Simulation summary

* (010)-oriented monoclinic YHOS surface (P21/m), 5.8 Å film: hybrid DFT (HSE06) E_vac − E_VBM 5.43 eV
* hexagonal TiCrIr6 (P-6m2): v2-sregTM DOS within ~0.4 eV of EF 0.606 states/eV per atom
* Cu2Al2STe3 (C2): DFT (PBEsol) (remark: doubtful) ⟨ε∞⟩ 9.540, zero-frequency electronic refractive index (directional average) 3.089
* CeRuSiH (P4/nmm), (100) surface, 8.3 Å film: PET-OMat-S (machine-learned potential) surface energy 1.55 J/m^2